According to PBEsol, rhombohedral Ca2OsBiO6 (calcium osmium bismuth oxide) in No. 148 (under biaxial strain of -3% in the (0001) plane) has a largest atomic spin magnetic moment of 1.936 μ_B, a strain energy of 19.46 meV per atom and a half-trace of the in-plane stress tensor (compression negative) of -8.475 GPa.

According to PBEsol, tetragonal Mn-Co-Pt compound Mn3Co4Pt in No. 115 ([100], [001] shear strain component = +1.5%) (remark: doubtful: a reported test of magnetic order or of stability may not show what is said of it) has a largest atomic spin magnetic moment of 2.861 μ_B.

At the HSE06 level, rhombohedral rubidium hexafluoroiridate(V) in No. 166 (in the KIrF6 lattice) shows a largest atomic spin magnetic moment of 1.392 μ_B.

At the r2SCAN level, C16H24I4CuN2 in C2 shows a largest atomic spin magnetic moment of 0.375 μ_B.

At the r2SCAN level, trigonal CsYMnCl6 (cesium yttrium manganese chloride) in No. 162 shows a largest atomic spin magnetic moment of 4.526 μ_B and a ΔE relative to the P312 configuration of 76.42 meV per atom.

According to TASK, Rb3NiO2 in P42/mnm has a largest atomic spin magnetic moment of 0.918 μ_B.

At the MS-PBEl level, Ca2RuSbO6 in C2/m shows a largest atomic spin magnetic moment of 0.806 μ_B.

At the PBEsol level, CuGeF6 in P-1 shows a largest atomic spin magnetic moment of 0.742 μ_B.

At the r2SCAN level, MnRh2Ga in Fm-3m (spins up-up-down-down) shows a largest atomic spin magnetic moment of 3.943 μ_B and an energy relative to the solution from a ferromagnetic initial guess of 51.01 meV per Mn atom.

At the PBEsol level, trigonal MnN2Se2 in No. 164 (under biaxial strain of +3% in the (0001) plane) shows a largest atomic spin magnetic moment of 3.108 μ_B.

According to HSE06, rhombohedral manganese ditelluride in No. 166 has a largest atomic spin magnetic moment of 3.871 μ_B. In experiments on MnTe2 (pyrite, Pa-3), the ordered moment is 5 μB (for Mn).

According to HSE06, tetragonal V2GaS4 (vanadium gallium sulfide) in No. 141 (-1% uniaxial deformation along [110]) has a largest atomic spin magnetic moment of 2.066 μ_B.